Simulation summary

Crystal	Space group	Method	Result
HgCuNa$_2$F$_6$	No. 14	r2SCAN+U	number of electrons in occupied 3d states per Cu atom 9.1; band center ε_3d − E$_{VBM}$ of occupied Cu states -2.77 eV; number of electrons in occupied 5d states per Hg atom 9.9; band center ε_5d − E$_{VBM}$ of occupied Hg states -4.30 eV; number of electrons in occupied 2p states per F atom 5.7; band center ε_2p − E$_{VBM}$ of occupied F states -2.76 eV
Ge$_7$Si$_{25}$	No. 1	r²SCAN	number of electrons in occupied 4s states per Ge atom 1.3; band center ε_4s − E$_{VBM}$ of occupied Ge states -9.29 eV; number of electrons in occupied 4p states per Ge atom 2.8; band center ε_4p − E$_{VBM}$ of occupied Ge states -3.57 eV; number of electrons in occupied 3p states per Si atom 2.8; band center ε_3p − E$_{VBM}$ of occupied Si states -3.76 eV
Rh$_4$Mn$_3$Nb	No. 123	r²SCAN	number of electrons in occupied 4d states per Nb atom 4.0; centroid of the occupied Nb 4d PDOS (E$_F$ = 0) -3.44 eV; number of electrons in occupied 3d states per Mn atom 5.5; centroid of the occupied Mn 3d PDOS (E$_F$ = 0) -2.82 eV; number of electrons in occupied 4d states per Rh atom 8.4; centroid of the occupied Rh 4d PDOS (E$_F$ = 0) -2.92 eV
GaZn$_4$Ag$_5$	No. 123	r²SCAN	number of electrons in occupied 4d states per Ag atom 9.8; centroid of the occupied Ag 4d PDOS (E$_F$ = 0) -5.47 eV; number of electrons in occupied 3d states per Zn atom 10; centroid of the occupied Zn 3d PDOS (E$_F$ = 0) -7.89 eV; number of electrons in occupied 4s states per Ga atom 1.4; centroid of the occupied Ga 4s PDOS (E$_F$ = 0) -6.19 eV
C$_3$H$_{16}$F$_7$N	No. 173	r2SCAN+rVV10	number of electrons in occupied 2p states per F atom 5.6; band center ε_2p − E$_{VBM}$ of occupied F states -1.64 eV
CoY$_3$B$_7$	No. 63	r²SCAN	number of electrons in occupied 4d states per Y atom 2.1; centroid of the occupied Y 4d PDOS (E$_F$ = 0) -3.28 eV; number of electrons in occupied 3d states per Co atom 7.7; centroid of the occupied Co 3d PDOS (E$_F$ = 0) -2.57 eV; number of electrons in occupied 2p states per B atom 2.5; centroid of the occupied B 2p PDOS (E$_F$ = 0) -4.06 eV
MnNd$_4$OSe$_6$	No. 186	r²SCAN	number of electrons in occupied 4p states per Se atom 4.7; band center ε_4p − E$_{VBM}$ of occupied Se states -2.20 eV
La2Rh3In	R-3m	r²SCAN	number of electrons in occupied 5s states per In atom 1.0; centroid of the occupied In 5s PDOS (E$_F$ = 0) -6.64 eV; number of electrons in occupied 5p states per In atom 2.1; centroid of the occupied In 5p PDOS (E$_F$ = 0) -2.75 eV
AlNi$_3$Y$_4$	No. 25	r²SCAN	number of electrons in occupied 4d states per Y atom 2.1; centroid of the occupied Y 4d PDOS (E$_F$ = 0) -1.85 eV; number of electrons in occupied 3d states per Ni atom 8.9; centroid of the occupied Ni 3d PDOS (E$_F$ = 0) -1.82 eV; number of electrons in occupied 3p states per Al atom 2.4; centroid of the occupied Al 3p PDOS (E$_F$ = 0) -1.99 eV
Ba3Tc2O7	I4/mmm	r²SCAN	number of electrons in occupied 5p states per Ba atom 5.9; band center ε_5p − E$_{VBM}$ of occupied Ba states -11.98 eV; number of electrons in occupied 4d states per Tc atom 4.8; band center ε_4d − E$_{VBM}$ of occupied Tc states -3.54 eV; number of electrons in occupied 2p states per O atom 5.1; band center ε_2p − E$_{VBM}$ of occupied O states -3.59 eV
Ga$_6$MnHf$_2$	No. 12	r²SCAN	number of electrons in occupied 4p states per Ga atom 2.2; centroid of the occupied Ga 4p PDOS (E$_F$ = 0) -3.86 eV
Ca6MoO8	I4/mmm	r2SCAN+U	number of electrons in occupied 4d states per Mo atom 3.8; band center ε_4d − E$_{VBM}$ of occupied Mo states -3.60 eV; number of electrons in occupied 2p states per O atom 5.3; band center ε_2p − E$_{VBM}$ of occupied O states -3.01 eV